Calculated properties

| formula | symmetry | case | method | remark | result |
|---|---|---|---|---|---|
| the gas-phase dissociative ionization e⁻ + YCl3(NCMe) → YCl2(NCMe) + Cl⁺ + 2 e⁻ | - | NCMe: acetonitrile | B2GP-PLYP-D3(BJ)//ωB97X-D3(BJ) | not checked against measurements | thermochemical threshold at 0 K 18.16 eV |
| zinc-blende gallium phosphide | - | tungsten substitutional on gallium, -1 charge state, excluding phonon scattering by free carriers | PBEsol (partly with r2SCAN force constants) + T-matrix and Boltzmann transport | the same calculation in r2SCAN missed its lab check on dopants that give free carriers; the defect's scattering is probably a little low; from a small supercell, whose images affect the defect strongly | critical defect concentration for a 10% drop in κ$_L$ at room temperature 2.3e+18 per cm³; critical defect concentration for a 50% drop in κ$_L$ at room temperature 4.4e+19 per cm³ |
| the gas-phase dissociative ionization e⁻ + Mo(allyl)(CO) → Mo(allyl) + CO⁺ + 2 e⁻ | - | - | PBE0-D3(BJ)//ωB97X-D3(BJ) | not checked against measurements; a ground state's spin is unsure | thermochemical threshold at 0 K 15.69 eV |
| fluorine-on-oxygen substitutional defect in amorphous indium-gallium-zinc oxide (In:Ga:Zn molar ratio of 2:2:1) | - | O site, pre-defect bonds to In of 2.05/2.13/2.16 Å, E$_F$ = E$_C$, vs. ½F$_2$ and ½O$_2$ | DD-PBE0 | a learned potential made the glass; not checked against measurements; one site in one model | E^f (q = +1) -0.46 eV; E^f (q = -1) -0.69 eV |
| Ta | Im-3m | (3 3 -2) surface, unreconstructed, vicinal to (110) | RPBE on rescaled PBEsol geometries | not checked against measurements | specific surface energy 2.5 J/m² |
| copper dialuminide | I4/mcm | vacancy-mediated rhodium diffusion, substitutional on the Al site, paired with an Al vacancy, chemical potentials limited by the elemental phases or spontaneous vacancy formation, competing compounds neglected | RPBE on r2SCAN geometries | the same calculation in r2SCAN missed its lab check; diffusion in real samples may be far faster | activation energy of diffusion with equilibrium vacancies, Cu-rich 1.68 eV; activation energy of diffusion with equilibrium vacancies, Al-rich 1.91 eV |
| Chevrel phase CaMo$_6$S$_8$ | - | r²SCAN geometry | PBEsol + Boltzmann transport with a constant mean free path | the same calculation in r2SCAN missed its lab check | ordinary Hall coefficient R$_0$ at 295 K in a weak field parallel to a (negative for electron-like carriers) 5.86 ×10⁻¹⁰ m³/C; weak-field ordinary Hall constant at 295 K for a c-axis field (positive if hole-like) 3.61 ×10⁻¹⁰ m³/C; ordinary Hall effect (OHE) coefficient averaged over orientations at 295 K (weak field, negative for electrons) 5.11 ×10⁻¹⁰ m³/C |
| fcc Ir(110) under a thin melt-quenched SiO2 layer | - | layer of 38 atoms per nm², mean of 2 samples, 125 Å² surface cell | LAK + Boltzmann transport | the same calculation in r2SCAN missed its lab check; a learned potential made the layer | degree of diffuse electron scattering, 1 - p (0 when purely specular) 0.803; thickness-normalized surface resistivity contribution, Δρ·t per surface, thick film, current-direction average 5.69 μΩ cm nm; (ρ − ρ$_{bulk}$)·d per surface of a thick film, current parallel to [1$\bar{1}$0] 4.52 μΩ cm nm; (ρ − ρ$_{bulk}$)·d per surface of a thick film, current parallel to [001] 6.86 μΩ cm nm |
| bare W(110) surface | - | reaction Hf(NMe2)4 → C8H23HfN4* + H* (by C-H scission; Hf(NMe2)4 = tetrakis(dimethylamido)hafnium) at a full inhibitor layer of trimethoxy(propyl)silane (bound by Si(nPr)(OMe)3 → SiC5H13O2* + CH2O* + ½ H2; 2.0 per nm²), less one molecule per cell,, surface cell area 1.48 nm², p = 10 Pa | transition-state theory on optB88-vdW//r2SCAN+rVV10 | not checked against measurements; the reference layer relaxed to a lower form; with estimated vibrations | log10(net TOF / s⁻¹) at 150 °C, without competing reactions 4.1; log10(net TOF / s⁻¹) at 250 °C, without competing reactions 4.1; log10(net TOF / s⁻¹) at 350 °C, without competing reactions 4.0 |
| a-TiO$_2$ with a surface OH coverage of 4.1 per nm² | - | reaction Hf(MeCp)2Me2 → Hf(MeCp)2Me* + Me* (Hf(MeCp)2Me2 = dimethylbis(methylcyclopentadienyl)hafnium), 1.46 nm² supercell | HSE06-D3(BJ)//r2SCAN+rVV10 | not checked against measurements; one patch of a glass that a learned potential made; the path runs on past a lower product | adsorbed-product state energy with respect to the isolated reactants -1.38 eV |
| transition state in the aqueous oxidation of the Si-H bond of Si(GeH3)(SiH3)2-H (a cluster model of SiGe) by H2O2 | - | 3 further explicit waters, etchant at 1 mol/L, one-step oxidation; at this point: Si-O forms, H-O forms, Si-H breaks, O-O breaks and 4 H transfers | B3LYP-D4/C-PCM | - | length of the Si–H bond to the leaving group 1.643 Å; imaginary frequency magnitude 826 cm⁻¹; Si···O distance for the bond being formed 2.874 Å; ∠(forming bond, bond to LG) 8 ° |
| 4H-silicon carbide | - | calcium substitutional on silicon, quasi-cubic Si site, spin moment 2 μB in charge state 0 and 1 μB in charge state -1 | hybrid DFT (HSE06) | the spin is unsure; such energies were too low in their lab check | E$_{em}$ for electron capture at q = 0 (vertical, if radiative) 1.68 eV; vertical photoionization energy for electron emission from charge state -1 2.43 eV; vertical photoluminescence energy for hole capture at charge -1 0.71 eV; vertical hole photoionization energy of the defect in charge state 0 1.46 eV |